Computed values

Task: estimate the r2SCAN result for Pd5Cu2Ga (No. 55).
Answer: interband ε2 (0.5 eV) 85, interband ε2 (0.75 eV) 75, interband ε2 (1 eV) 47, interband ε2 (1.25 eV) 33, interband ε2 (1.5 eV) 25 and interband ε2 (2 eV) 17

Task: estimate the HSE06 result for ordered Rb0.25Na0.75Li3SiO4 (No. 87).
Answer: computed least direct gap 6.69 eV and computed band gap with spin-orbit coupling 6.59 eV

Q: What does r2SCAN give for SrTbCuS3 (Cmcm)?
A: The electron density of states mass is 0.70 m_e, the effective density of conduction states at 300 K is 1.5e+19 per cm³, the distance to the next conduction band is 0.45 eV, the hole mass is 1.1 m_e, the hole density of states mass is 1.3 m_e and the effective density of valence states at 300 K is 3.9e+19 per cm³.

Task: estimate the r2SCAN result for KNa2Hg4 (No. 139).
Answer: states at Fermi level with spin-orbit coupling 0.38 per eV per atom

Task: estimate the r2SCAN result for the 193Ir Mössbauer spectrum of V6CoIr5 (C2/m).
Answer: mean isomer shift against Ir metal 1.42 mm/s

Q: What does r2SCAN give for VMoNi (No. 129)?
A: The states at the Fermi level is 0.70 per eV per atom.

Task: estimate the r2SCAN result for Sr4Cu3In (No. 25).
Answer: colour CIELAB (L*) 83, colour CIELAB (a*) -3, colour CIELAB (b*) 14 and colour CIELAB (C*) 14

Task: estimate the r2SCAN result for Ca2Pt3Ge5 (Cmc21).
Answer: states at the Fermi level 0.28 per eV per atom

Q: What does r2SCAN give for CeEuOS2 (No. 129)?
A: The formation energy is -2.8 eV/atom.

Task: estimate the r2SCAN+rVV10 result for CaInNpCl6 (No. 163).
Answer: site moments (Np) 3.68 μB

Q: What does r2SCAN give for tin-119 Mössbauer spectra of BaAg4Sn6 (No. 187)?
A: The mean isomer shift against CaSnO3 or SnO2 is 2.60 mm/s.

Task: estimate the r2SCAN result for LiAc2PtO6 (No. 14).
Answer: states at Fermi level with spin-orbit coupling 0.52 per eV per atom

Q: What does r2SCAN give for Sr3Zn2Ga4 (No. 12)?
A: The mean Bader basin volume (Sr) is 20.8 Å³, the mean Bader basin volume (Zn) is 25.2 Å³ and the mean Bader basin volume (Ga) is 29.3 Å³.

Q: What does r2SCAN+rVV10 shifted to the HSE06 gap give for Na2TbDyTe4 (No. 10)?
A: The refractive index at long wavelengths is 2.63, the electronic permittivity is 6.92, the refractive index at 589 nm is 2.98, the birefringence at long wavelengths is 0.177, the birefringence at 589 nm is 0.327 and the onset of direct absorption at 1 per μm is 2.83 eV.

Task: estimate the r2SCAN result for V4WRh5 (No. 47).
Answer: bulk modulus 243 GPa

Task: estimate the r2SCAN result for CoRh2Zn (No. 225).
Answer: permittivity at 633 nm (ε1) -11 and permittivity at 633 nm (ε2) 30